Computed values

- MnLiRbTe₂ [#119]: r2SCAN+rVV10 average QTAIM charge of Rb 0.81 e, average QTAIM charge of Li 0.87 e, average QTAIM charge of Mn 0.88 e, average QTAIM charge of Te -1.28 e
- Rh₂ZnNa₂O₆ [#12]: DFT (r2SCAN) Rh–O nearest-neighbor distance 1.96 angstrom, Zn–O nearest-neighbor distance 1.98 angstrom, Na–O nearest-neighbor distance 2.35 angstrom
- HfRu2Zn [P4/mmm]: DFT (r2SCAN) D(E_F) with spin-orbit interaction 0.77 per eV per atom, cohesive energy with SOC 5.32 eV/atom
- NbTiP₂ [#164]: DFT (r2SCAN) E_form -1.11 eV/atom
- TcTl₃Br₇ [#8]: r2SCAN+rVV10 mean atomic volume 32.7 A^3/atom
- LaCu7O12 [Im-3]: DFT (r2SCAN) B/G ratio 2.11, speed of longitudinal sound waves 7.04 km s⁻¹, transverse sound velocity 3.79 km s⁻¹, Debye velocity 4.23 km s⁻¹, θ_Debye 591 K, glass limit of κ_lat 1.8 W/(m K)
- ZnFe₄V [#216]: DFT (r2SCAN) V_zz at the V nucleus 0.00 ×10²¹ V/m², V_zz at the Fe nucleus -10.4 ×10²¹ V/m², η_Q(Fe) 0.00, V_zz at the Zn nucleus 0.00 ×10²¹ V/m²
- K2ZrTe3 [P21/c]: r2SCAN+rVV10 Zr–Te nearest-neighbor distance 2.84 angstrom, K–Te nearest-neighbor distance 3.36 angstrom